DFT results

Compound	Space group	Case	Theory	Result
Sb3Se2	R-3m	-1.2% biaxial strain in the (0001) plane	GGA-PBEsol	near-Fermi-level density of states (DOS, window half-width ≈ 0.2 eV) 0.582 states/eV per atom; E(ε) − E(0) 1.359 meV per atom; avg. in-plane stress (+ = tension) -0.777 GPa
tetragonal Pd1 Ti5	P4/mmm, tetragonal	-	HSE	near-Fermi-level density of states (DOS, window half-width ≈ 0.2 eV) 0.697 states/eV per atom; G_Hill 66.65 GPa; VRH Young's modulus 171.6 GPa; elastic tensor component C11 246.5 GPa; elastic tensor component C12 51.60 GPa; elastic tensor component C13 105.8 GPa
Rh3Ga2Al	P4/mmm	-	BEEF-vdW	near-Fermi-level density of states (DOS, window half-width ≈ 0.2 eV) 0.418 states/eV per atom
orthorhombic Ca1 Mg1 Pt2 Sr1	Imm2, orthorhombic	-	r²SCAN	near-Fermi-level density of states (DOS, window half-width ≈ 0.2 eV) 0.402 states/eV per atom